Calculated properties

| Formula | Symmetry | System | Functional | Remark | Result |
|---|---|---|---|---|---|
| tetragonal Ti3MoC4 (100) | I4/mmm, No. 139 | 4.3 Å thick layer | PBEsol | - | vacuum work function 3.73 eV |
| Cs2AgCl3 | Pnma | neutral H interstitial, 48-atom cell, from the pure elements | SevenNet-0 (machine-learned potential) | - | E_form 1.54 eV |
| HfV2MoO10 | Pmn21 | Sn substituting for V (site 2 of 2), 1 in 4 | r²SCAN | - | a-axis lattice constant 5.494 Å; b 12.01 Å; lattice parameter c 7.087 Å; average of the 4 shortest interatomic distances from the doping site 1.933 Å; lattice volume change on a per-atom basis -0.543 % |
| monoclinic InGa3Se3S | Pm, No. 6 | - | PBEsol+D3 | - | calculated E_gap 0.84 eV |
| triclinic Co2CuPtNi3 | P-1, No. 2 | - | PBEsol | - | total magnetic moment per atom 0.79 μB per atom |
| orthorhombic Na2AuCoO4 (010) | Amm2, No. 38 | 5.4 Å thick layer | PBEsol | not the ground state | vacuum work function 3.93 eV |
| W2Ni3IrCo2 | Pm | - | r²SCAN | - | elastic Debye temperature θD 413.4 K |
| Tl2TaSBr5 | I4mm | - | HSE06 | - | calculated E_gap 2.60 eV |
| cubic Cu7Al | Fm-3m, No. 225 | Pb_Al, 1 of 4 replaced | HSE06 | - | ΔE_sub 1.51 eV |
| orthorhombic Ta3Mo2Rh | Cmmm, No. 65 | - | HSE06 | doubtful: it includes the strain energy of another functional's geometry | E_form -0.42 eV per atom |
| monoclinic IrS2O8 | C2/m, No. 12 | Cl_O (site 1 of 3), 1 of 24 replaced | rVV10 | - | net spin magnetisation per cell 2 Bohr magnetons; largest local magnetic moment (spin contribution) 0.434 Bohr magnetons |
| La2Co2O5 | C2/c | - | HSE06 | - | calculated density 6.741 g/cc; ⟨dNN⟩ 2.001 Å; a-axis lattice constant 7.931 Å; b 7.934 Å; lattice parameter c 7.488 Å; conventional unit cell angle β 95.84 degrees |